hexagonal Cu₂InTi [P6₃/mmc]
functional: r2SCAN meta-GGA
maximum ρλ over the transport axes: 25.6 ×10⁻¹⁶ Ω m²

rhombohedral In₂P₂Sr [R3̄m]
functional: r2SCAN meta-GGA
band gap E_g neglecting spin-orbit coupling (r2SCAN): 0.72 eV

orthorhombic ordered LiGe₀.₅Si₀.₅S₂ [Pmn2₁]
functional: r2SCAN meta-GGA
4s-projected electron count per Ge site in the occupied bands: 1.8
occupied Ge 4s band centre relative to the VBM: -6.45 eV
4p-projected electron count per Ge site in the occupied bands: 1.9
3p-projected electron count per Si site in the occupied bands: 2.2
3p-projected electron count per S site in the occupied bands: 4.8
occupied S 3p band centre relative to the VBM: -2.79 eV

BaCa2Ga2Ge2 [Immm]
functional: r2SCAN meta-GGA
Fermi-level density of states: 0.26 per eV per atom

Hf2GaAl6 [C2/m]
functional: r2SCAN meta-GGA
Fermi-level density of states: 0.28 per eV per atom

ludwigite-type BFeNi₂O₅
functional: r²SCAN+U shifted to the HSE06 gap
RI (long-wavelength limit): 2.06
high-frequency dielectric constant ε_∞: 4.23
real part of the complex refractive index at 589 nm: 2.14
static electronic birefringence: 0.079
Δn(589 nm): 0.117
reciprocal dispersive power: 16

cubic MnRh₅S₈ [F4̄3m]
functional: r2SCAN meta-GGA
saturation magnetization: 0.095 T

BiCmBr6 [C2]
functional: r²SCAN+rVV10 shifted to the HSE06 gap
RI (long-wavelength limit): 2.04
high-frequency dielectric constant ε_∞: 4.15
real part of the complex refractive index at 589 nm: 2.11
static electronic birefringence: 0.044
Δn(589 nm): 0.050
reciprocal dispersive power: 20